Within r²SCAN+rVV10, the tetragonal SrTiO3(001) surface with TiO2 termination, bare to begin with, plus 5.0 adsorbed HBr per nm² (in-plane supercell area: 1.21 nm2) (remark: a rebuilt layer, which a real surface needn't reach; from a provisional projection) is found to have a bond-averaged H-O ICOHP for added H atoms with O coordination number 1 of -8.97 eV and an avg. H-O bond order from ICOBI, added H on 1 O of 0.73.